Q: What does r2SCAN+rVV10 give for In₄NiCa [Cmcm]?
A: The shear modulus μ is 34 GPa and the Young's modulus of elasticity is 87 GPa.

Task: estimate the DFT-r2SCAN result for CrSI [Pmmn].
Answer: shear modulus μ 16 GPa and Young's modulus of elasticity 39 GPa

Q: What does DFT-r2SCAN give for Ni₃Ca₂Si₂ [Pmma]?
A: The shear modulus μ is 45 GPa and the Young's modulus of elasticity is 116 GPa.

Task: estimate the DFT-r2SCAN result for CuBaAs₂O₇ [P2₁/c].
Answer: shear modulus μ 29 GPa and Young's modulus of elasticity 75 GPa

Task: estimate the r2SCAN+U result for MnNa₃O₄ [Pmn2₁].
Answer: shear modulus μ 16 GPa and Young's modulus of elasticity 43 GPa

Q: What does DFT-r2SCAN give for Sc₆As₅S [C2/m]?
A: The shear modulus μ is 65 GPa and the Young's modulus of elasticity is 159 GPa.

Q: What does r2SCAN+rVV10 give for galena (lead sulfide) [Fm3̄m]?
A: The shear modulus μ is 33 GPa and the Young's modulus of elasticity is 84 GPa.
Experimentally, PbS (Fm-3m) has a shear modulus of 33 GPa (cubic, polycrystal, 293 K, isotropic average from single-crystal data) and a Young's modulus of 70.2 GPa (rock salt, ultrasonic sound velocity).

Task: estimate the DFT-r2SCAN result for Sn₄Cu₄Nd₃ [Immm].
Answer: shear modulus μ 54 GPa and Young's modulus of elasticity 133 GPa

Q: What does r2SCAN+rVV10 give for Sn₄SbTe₃ [I4/mmm]?
A: The shear modulus μ is 24 GPa and the Young's modulus of elasticity is 62 GPa.

Task: estimate the r2SCAN+rVV10 result for ScBiTe₃ [Pnma].
Answer: shear modulus μ 15 GPa and Young's modulus of elasticity 39 GPa

Q: What does DFT-r2SCAN give for MgTaPd6 [P4/mmm]?
A: The shear modulus μ is 75 GPa and the Young's modulus of elasticity is 196 GPa.

Q: What does r2SCAN+U give for Mn₅MgO₈ [I4̄m2]?
A: The shear modulus μ is 55 GPa and the Young's modulus of elasticity is 146 GPa.

Q: What does DFT-r2SCAN give for ζ′-GaAg₂?
A: The shear modulus μ is 29 GPa and the Young's modulus of elasticity is 80 GPa.

Task: estimate the r2SCAN+rVV10 result for Sn₈Cd₇NbSb₈As₈ [P1].
Answer: shear modulus μ 19 GPa and Young's modulus of elasticity 50 GPa

Task: estimate the DFT-r2SCAN result for RuZr₄Te₄ [I4/m].
Answer: shear modulus μ 28 GPa and Young's modulus of elasticity 73 GPa

Task: estimate the DFT-PBEsol result for alpha-Zr₅Si₄.
Answer: shear modulus μ 91 GPa and Young's modulus of elasticity 225 GPa

Q: What does DFT-r2SCAN give for Os₂ZrHf [Fm3̄m]?
A: The shear modulus μ is 120 GPa and the Young's modulus of elasticity is 307 GPa.

Task: estimate the r2SCAN+D4 result for Pt₃Se₄ [R3̄m].
Answer: shear modulus μ 34 GPa and Young's modulus of elasticity 87 GPa

Q: What does DFT-r2SCAN give for Zr₃Hf₅N₂ [Ibam]?
A: The shear modulus μ is 44 GPa and the Young's modulus of elasticity is 119 GPa.

Q: What does DFT-r2SCAN give for W₃Ta₅ [P4/mmm]?
A: The shear modulus μ is 65 GPa and the Young's modulus of elasticity is 179 GPa.

Task: estimate the DFT-r2SCAN result for YMg4Ga2 [P42/mnm].
Answer: shear modulus μ 26 GPa and Young's modulus of elasticity 68 GPa

Q: What does DFT-r2SCAN give for NaTi2O4 [Pnma]?
A: The shear modulus μ is 88 GPa and the Young's modulus of elasticity is 222 GPa.

Q: What does DFT-r2SCAN give for calcium sulfate [Cmcm]?
A: The shear modulus μ is 27 GPa and the Young's modulus of elasticity is 67 GPa.
When CaSO4 (Cmcm) is measured, the shear modulus is 33.6 GPa (anhydrite, isotropic polycrystalline average) and the Young's modulus is 87 GPa (anhydrite).

Q: What does DFT-r2SCAN give for Pd₃NiS₄ [P4₂/m]?
A: The shear modulus μ is 37 GPa and the Young's modulus of elasticity is 101 GPa.

Task: estimate the r2SCAN+U result for Ni₃Zn₄HgMg₂₄O₃₂ [I4/mmm].
Answer: shear modulus μ 114 GPa and Young's modulus of elasticity 281 GPa

Q: What does DFT-r2SCAN give for Rb2SeCl4 [I4/mmm]?
A: The shear modulus μ is 7 GPa and the Young's modulus of elasticity is 18 GPa.

Q: What does DFT-r2SCAN give for Pt₅Ba₈ [R3̄m]?
A: The shear modulus μ is 11 GPa and the Young's modulus of elasticity is 28 GPa.

Task: estimate the DFT-r2SCAN result for YCoNi [Imma].
Answer: shear modulus μ 35 GPa and Young's modulus of elasticity 96 GPa

Q: What does DFT-r2SCAN give for PtS [P42/m]?
A: The shear modulus μ is 56 GPa and the Young's modulus of elasticity is 150 GPa.

Q: What does DFT-r2SCAN give for RhNiLa₂ [Amm2]?
A: The shear modulus μ is 17 GPa and the Young's modulus of elasticity is 47 GPa.

Task: estimate the DFT-r2SCAN result for Mo₅W₅V₂ [C2/m].
Answer: shear modulus μ 128 GPa and Young's modulus of elasticity 334 GPa

Task: estimate the DFT-r2SCAN result for half-Heusler IrHfSb.
Answer: shear modulus μ 79 GPa and Young's modulus of elasticity 204 GPa